Calculated properties

MgCd2Hg2Se5 in I-4m2, #119 was studied in DFT-PBEsol (remark: without LO-TO splitting), where its top zone-centre optical mode equals 289 cm⁻¹.
Au2N2C2SO in Pm, #6 (biaxially strained by +3% in the (001) plane) was studied in HSE06+D3 (remark: without LO-TO splitting), where its top zone-centre optical mode equals 2314 cm⁻¹.
K2SnCd2Te4 in C2/m, #12 was studied in DFT (r2SCAN), where its V/N equals 35.3 Å3/atom.
Within DFT-PBEsol, La2PtNiZn4 in Amm2, #38 (remark: without LO-TO splitting) is found to have a top zone-centre optical mode of 188 cm⁻¹.
Within hybrid DFT (HSE06), Pb3MgSe2Te2 in R3m (+1% biaxial strain in the (10-10) plane) is found to have a computed min. direct gap of 1.139 eV, an energy relative to the unstrained structure of 1.339 meV/atom and a mean in-plane normal stress in the tension-positive convention of 0.699 GPa.
Within DFT-PBEsol, LuSc2InN in P4/mmm is found to have an intrinsic resistivity at 300 K of 20.6 uOhm cm.
Within hybrid DFT (HSE06), vacancy-ordered double perovskite Rb2SnBr6 in Fm-3m is found to have a V/N of 36.0 Å3/atom.
Within DFT (r2SCAN), AgAu3Br3I in Cm, #8 (remark: without LO-TO splitting) is found to have a top zone-centre optical mode of 227 cm⁻¹.
Ag3BiSe4 in C2/m, #12 was studied in MACE-MPA-0 (machine-learned potential), where its V/N equals 23.8 Å3/atom.
Within PET-MAD-S 1.6 (machine-learned potential), SnS2 in Pna21, #33 is found to have a V/N of 27.9 Å3/atom.
Ba2LiCu in P4/mmm, #123 was studied in hybrid DFT (HSE06) (remark: doubtful), where its mean Fermi velocity ⟨v_F⟩ equals 3.402 10⁵ m/s.
palmierite-type Ba3Nb2O8 in R-3m (-3% biaxial strain in the (10-10) plane, other dimensions held) was studied in DSH, where its computed energy gap equals 7.70 eV.
Within SCAN0, SrGeTe2 in R-3m is found to have a computed min. direct gap of 2.908 eV.
SrAlZn2Si2 in P-3m1, #164 was studied in PET-OMat-S (machine-learned potential), where its lowest q = 0 optical phonon frequency ν_opt (minus sign if imaginary) equals 60.60 cm⁻¹.
Within WC, Pt7Ni in Fm-3m is found to have a D(E) averaged from about 0.2 eV below to about 0.2 eV above E_F of 1.714 states/eV per atom, a spin polarization near the Fermi level of -26.83 % and a maximum local spin moment of 0.945 μ_B.
Ag2CdGeSe2S2 in P1, #1 was studied in HLE17, where its electron band mass equals 0.19 m_e.